DFT results

disordered RuO2 layer on Ru(0001), with 3.8 OH per nm² (a model of ruthenium's native oxide), full inhibitor layer of (dimethylamino)trimethylsilane (bound by SiMe3(NMe2) + H* → SiC3H9* + C2H7N), 1.57 nm² cell, 2.5 molecules per nm² | RPBE//r²SCAN+rVV10 (remark: r2SCAN+rVV10 missed its lab check on layers' densities and losses; its electronic state is in doubt; one patch of a glass that a learned potential made) | layer-averaged reaction energy per molecule: -0.06 eV | reaction energy of putting back the most weakly held molecule: 0.23 eV